Computed values

With harmonic transition-state theory on rev-vdW-DF2, we obtain for H abstraction from (CH₃)₂NNH₂* forming CH₃N(CH₂)NH₂* and H* on Ru(0001) functionalized with 2.5 acac per nm² (1.59 nm² cell, acac: acetylacetonate) (remark: this method missed its lab check on clean surfaces' barriers; any barrier to entering the layer is left out; may be too fast, as any rise to the separated fragments isn't counted) a log10 γ (reaction probability per gas-phase collision with the surface, no blocking by the layer, 300 °C) of -0.4.

Calculations on a 4-atom Mg cluster on bare NiSi(010), in the setting Pnma, whose b is the shortest axis with r2SCAN+rVV10 (remark: the thin slab distorts; the surface is metastable, as it has a lower form; this method missed its lab check; reactions weren't searched for, so a lower one may exist) yield a ΔE (surface-bond-breaking vs lowest-energy intact configuration) of 0.03 eV.

Calculations on Ag in an interstitial position (Agᵢ) in hexagonal germanium dioxide (under the most favourable growth conditions for the dopant, Δμ_Ag = 0 eV relative to the elemental phase) with r2SCAN with HSE06 band edges + a hydrogenic model with r2SCAN's band mass (remark: a lower state may be missing; not checked against measurements) yield an energy of formation for net charge 0 with the electron chemical potential at the VBM of 3.45 eV.

Calculations on an ordered monolayer of the carboxylic acid C13H23F3O2 (R-COOH → RCOO* + ½ H2, R = 12,12,12-trifluorododecyl) on clean RuAl(110) surface (Γ = 3.19 molecules nm⁻², 2/cell) with optB88-vdW on rev-vdW-DF2 geometries (remark: not checked against measurements; r2SCAN+rVV10's magnetism here may be an artefact; noisy by about 0.05 eV) yield a surface work function prior to functionalisation of 4.92 eV.

With RPBE, we obtain for H diffusion along the coincidence interface of Ru(0001) with bcc Ta(110) (6:5 surface cells in registry, relative rotation 19.5°, tantalum strained by 0.2% and -1.8%) (remark: the same calculation in r2SCAN missed its lab check; an idealized interface; the defect probably lies lower away from the interface; a lower state lies just beyond the searched zone) a relative energy of interstitial H, referenced to the most stable H state there of 0.00 eV.

Calculations on an ordered alloy with Al substituting for 1 of 16 Cu atoms in copper in Fm-3m (Cu₁₅Al cell with Im-3m symmetry, no net charge) with r2SCAN yield an average cell edge a reduced to the host unit cell of 3.590 Å.

With r2SCAN, we obtain for a F–P defect pair (Fᵢ–P_{N}) in gallium nitride (spin magnetic moments of 0 and 1 μB in charge states +3 and +2, respectively, metastable in charge state +2) (remark: it has rearranged away from the named sites; one charge is never the lowest (negative U); from an extrapolated curve; such values missed their lab check) an E(q = +2, Req of q = +3) − E(q = +2, Req of q = +2) of 0.94 eV and an electron–phonon coupling strength (Huang–Rhys factor) in charge state +2, from the geometry of charge state +3 of 37.

With HISS, we obtain for an O–H defect pair (Oᵢ–Hᵢ) in m-hafnium oxide (N↑ − N↓ equivalent to 1 μB at q = 0 and 0 μB at q = -1) (remark: one charge is never the lowest (negative U); the host also self-traps holes; such barriers missed their lab check, and real ones can be far lower) an Eb (Marcus), hole capture, q = -1 of 0.02 eV.

Calculations on the reaction of the F⁻ anion with SiF₃–OSiH₃ (model compound for SiO₂) that cleaves the Si–O linkage in water (2 additional explicit water molecules, 1 M etchant, associative mechanism) with ωB97M-V/SMD//B3LYP-D4 (remark: this method missed its lab check) yield a free energy of the product complex with respect to the isolated reactants at 25 °C of -36.8 kJ/mol.

Calculations on the reaction Si2H6* → SiH3SiH2* + H* on Si-terminated NbSi2(10-12) precovered with 9.1 Cl per nm² (1.53 nm² cell) with optB88-vdW//rev-vdW-DF2 (remark: the same calculation in rev-vdW-DF2 missed its lab check on clean surfaces' barriers; the layer has a lower arrangement that the search missed; the surface itself rearranges; counts from the reactant's rearranged layer; the top may be too high, as its layer is in a higher form than the reactant's; the search may have missed a lower arrangement of the layer; may include a further rebuilding of the surface; the barrier may be far too high, as the top wasn't joined to the reactant; getting through the layer probably has a higher barrier; no saddle, as the path falls straight to the products) yield a top of the proposed energy profile, with the gas-phase reactant as the zero of energy of 0.72 eV.

Calculations on the Si–O bond-breaking reaction in H₃PO₄-assisted aqueous hydrolysis of a low-k organosilicate, modeled by the Si(CH₃)(OH)₂-OSiH₃ cluster (3 additional explicit water molecules, 1 M etchant, associative mechanism) with ωB97M-V/C-PCM//B3LYP-D4 (remark: this method missed its lab check; a structure keeps a stray imaginary mode) yield a free energy of the product complex with respect to the isolated reactants at 25 °C of 31.3 kJ/mol.

Calculations on an O atom (bonded to 3 Ga at 1.88 to 1.92 Å) in amorphous In-Ga-O with In:Ga = 1:5 (pristine structure from quench run 4) with LAK on r2SCAN geometries (remark: such values missed their lab check; a learned potential made the glass) yield a ¹⁷O quadrupolar coupling constant C_Q of 5.05 MHz.

With r2SCAN ΔSCF on r2SCAN+rVV10 geometries, we obtain for a surface Mg atom (bonded to 5 O, and to F of the adsorbate; level with the adsorbate-free surface's top heavy atom; one of 2 alike) beside intact adsorbed BF3 on bare MgO(100) (coverage 0.71 per nm²) (remark: its lab check passed, but had no case like this) a Mg 2p3/2 BE shift from the substrate signal of 0.82 eV, an initial-state component of the Mg 2p3/2 binding energy shift with respect to the substrate line of 0.50 eV and a Mg 2p3/2 core-level shift from the substrate line (final-state part only) of 0.32 eV.

With binary-encounter-Bethe (BEB) theory on G0W0 levels//ωB97X-D3(BJ), we obtain for gaseous GaMe3(NHMe2) (name: (dimethylamine)trimethylgallium) (remark: not checked against measurements) a Maxwellian EII rate coefficient at kT_e = 2 eV of 6.3e-16 m³/s, a Maxwellian EII rate coefficient at kT_e = 3 eV of 4.8e-15 m³/s, a Maxwellian EII rate coefficient at kT_e = 5 eV of 3e-14 m³/s and a Maxwellian EII rate coefficient at kT_e = 10 eV of 1.6e-13 m³/s.

Calculations on Al on Si's site next to Se on Si's site in diamond cubic Si in Fd-3m (charge 0, spin 1/2, about C3v symmetry, nucleus: Si with 4 Si at 2.35 to 2.36 Å, 5.81 Å from the atom with the most spin, mean of 6 alike) with HSE06 (remark: probably depends on the cell's size) yield a spin density integrated over the atom's Voronoi cell of 0.008 electrons, a PAW-sphere s spin population of the atom of 0.002 electrons and an atomic p spin population ρp (PAW sphere) of 0.002 electrons.

With LC-ωPBE-D3(BJ)/SMD//B3LYP-D4, we obtain for the aqueous cleavage of the Zn-O bond of Zn(OH)(H2O)2-OIn(OH)2(H2O) (a cluster model of an oxide of In, Ga, Zn or Sn, such as IGZO or ITO) by H2O2 (keeping its O-O bond) (explicit solvation by 3 further H2O, 1 mol dm⁻³ etchant, mechanism in which the metal first coordinates the new ligand) (remark: this method missed its lab check; includes the metal's uptake of water; the metal may hold too few waters; forms with a further bridge, which can be much lower, were left out) a free energy of the product complex with respect to the isolated reactants at 25 °C of 8.1 kJ/mol.

With PBEsol on rescaled r2SCAN geometries, we obtain for a free-standing [110] nanowire (d = 1.62 nm) of tantalum arsenide in I4₁md (longitudinal transport at 300 K, one 58-atom Ta₂₉As₂₉ unit per period) (remark: not checked against measurements; partly reconstructed from the ideal cut; a lower structure may have been missed) a ballistic conductance at E − EF = -0.2 eV of 4.59 G₀, a ballistic conductance at E − EF = -0.1 eV of 4.07 G₀, a ballistic conductance at E − EF = +0.1 eV of 3.58 G₀ and a ballistic conductance at E − EF = +0.2 eV of 3.79 G₀.

With HSE06 on r2SCAN geometries, we obtain for an O atom (bonded to 2 Ga and 1 Zn; 2.80 Å from the defect) at an O vacancy holding one H (charge -1; as H on metal; the missing O was bonded to 2 In, 1 Ga and 1 Zn; nearest metals Zn at 1.9 Å, In at 2.3 Å, In at 2.3 Å, Ga at 2.5 Å and In at 3.4 Å) in a-InGaZnO (In:Ga:Zn = 1:2:1) (remark: such values missed their lab check; a learned potential made the glass; it may ionize in a larger cell; metals trap two of the electrons, and in HSE06 such forms are almost never as stable as charge +1) a ¹⁷O quadrupolar coupling constant C_Q of 6.20 MHz.

Calculations on the reaction O(g) → O(surface) on 4H-SiC(000-1), with one H on each top C atom, after adsorbing 6.1 O per nm² (0.98 nm² cell) with RPBE//r2SCAN+rVV10 (remark: r2SCAN+rVV10 missed its lab check on metals; a rebuilt layer, which a real surface needn't reach; on the hexagonally stacked one of this polytype's two terraces; this coverage is unstable against its neighbours, or a lower structure was missed) yield a ΔEr averaged over coverage from 0 to this value of -4.91 eV.

Calculations on cyclo[CCHCHCHCH] on Sc/Si-terminated (010)-oriented ScSi (axes chosen so that c < a < b) with rev-vdW-DF2 yield a shortest C-Sc distance (adsorbate C, surface Sc) of 2.33 Å, a r_max(C–C), adsorbate-internal bonds of 1.45 Å and a C–H bond distance in the adsorbate of 1.09 Å.

Calculations on the polar Pca2₁ phase of HfO₂ with 6.25 cat.% Ca and compensating vacancies on 3.12% of O sites (+2% biaxially strained (001) film, disorder represented by a single Hf₃₀Ca₂O₆₂ SQS, concerted polarization flip along the tetragonal pathway) with r2SCAN+rVV10 (remark: this method missed its lab check; real films switch at far lower fields) yield an intrinsic coercive field from the maximum slope of the switching path, forward of 10.9 MV/cm and an ideal coercive field from the steepest point of the switching energy profile, backward of 48.8 MV/cm.

With rev-vdW-DF2//r2SCAN+rVV10, we obtain for the removal of one surface atom as Zr(g) on ZrN(100) surface carrying 4.8 adsorbed oxygen atoms per nm², with no adsorbates beforehand (A = 0.84 nm² per surface cell) (remark: not checked against measurements; a rebuilt layer, which a real surface needn't reach; an upper bound) a lowest-energy removal cost among the sites examined, any ligands taken off the surface of 10.73 eV.

With HSE06, we obtain for Al on Ga's site with added H near the interface of amorphous Al2O3 on β-Ga2O3(-201) (site 7.0 Å deep in the β-Ga₂O₃ layer from interface 1) (remark: one site in one model; shallow levels aren't counted; its depth differs with its charge) a stable charge across the gap of β-Ga2O3 of 1 e.

Calculations on the gas-phase ligand exchange Ta((CH3)3CN)(N(CH3)2)3 + SiH2Cl2 → Ta((CH3)3CN)(N(CH3)2)2Cl + SiH2ClN(CH3)2 with ωB97X-D3(BJ) yield a S(products) − S(reactants) at 298 K and 1 bar of 14.0 J/(mol K) and a change in zero-point energy on reaction of 4.0 kJ/mol.